Computed values

| formula | system | functional | remark | thermodynamically stable charge state over the entire 4H-SiC band gap [e] |
|---|---|---|---|---|
| interstitial carbon near the interfaces of SiO2 on the polar basal faces of 4H-SiC | 1.0 Å into the amorphous SiO2 from interface 1, the Si face, (0001), of 4H-SiC against SiO2, bonded to 1 H + 1 O + 1 Si at charge +2, bonded to 1 O + 3 Si at charge -2 | r2SCAN | one site in one model; shallow levels aren't counted; the defect moves or rebonds away from this site | 0.00 |